First-principles data

formula	symmetry	system	method	remark	result
VCrCa2O6	P21/c	transition: Néel	r2SCAN linear response	-	linear-response Curie–Weiss temperature Θ_CW -265 K
CuFeO(AsO4)	C2/c	-	HSE06	-	formation enthalpy -1.26 eV atom⁻¹
CsHPO3	P-1	-	HSE06	-	computed E_gap 6.33 eV
NaPF6	R-3	-	HSE06	-	computed E_gap 9.65 eV
CrTlCl3	I4/mcm	-	r2SCAN+U	-	maximum atomic magnetic moment μ_max 3.47 μB; magnetic polarization J 0.37 T; energy change from FM to the most stable non-FM ordering 8 meV per magnetic atom
PNH3Cl3	Pmn21	-	r2SCAN+D4	-	net magnetic moment μ 0.00 Bohr magnetons per atom
MgCs2Br2Cl2	Pnma	-	HSEsol	-	formation enthalpy -1.99 eV atom⁻¹
Fe2NbP2	I4/mmm	-	PBEsol	-	net magnetic moment μ 0.00 Bohr magnetons per atom
WOCl3	P-421m	-	r2SCAN+U+rVV10	the magnetic order is undecided	maximum atomic magnetic moment μ_max 0.36 μB; magnetic polarization J 0.00 T; energy change from FM to the most stable non-FM ordering 0.0 meV per magnetic atom
cubic BaF2	Fm-3m	-	PBEsol's bands and phonons, by Fröhlich's formula	-	Fröhlich parameter max(α_e, α_h) 11.6
La2VReO6	P21/c	-	r2SCAN	-	computed E_gap 0.48 eV
AuSBr	P21/c	-	r2SCAN+D4	-	computed offset of the lowest direct gap above the band gap E_g in a free-standing single layer 0.00 eV; monolayer ionization potential 7.20 eV; vacuum-level shift from one side of a freestanding layer to the other 0.00 eV; computed ΔE_g (free-standing 1L − bulk) -0.01 eV; 2D magnetization M_2D of a freestanding layer 0 μB per nm²
Ac2MnTcO6	Fm-3m	-	r2SCAN+U	-	maximum atomic magnetic moment μ_max 4.06 μB; magnetic polarization J 0.17 T; energy change from FM to the most stable non-FM ordering -61.8 meV per magnetic atom
Mn3Cs4Br12	Cmmm	-	r2SCAN+U	-	atomic volume 33.4 Å^3/atom
CaMoF6	P-1	-	r2SCAN+U	the magnetic order is undecided	maximum atomic magnetic moment μ_max 1.10 μB; magnetic polarization J 0.17 T; energy change from FM to the most stable non-FM ordering 0.0 meV per magnetic atom
Cs2SnI2Cl2	Fmm2	-	r2SCAN+rVV10	-	atomic volume 41.6 Å^3/atom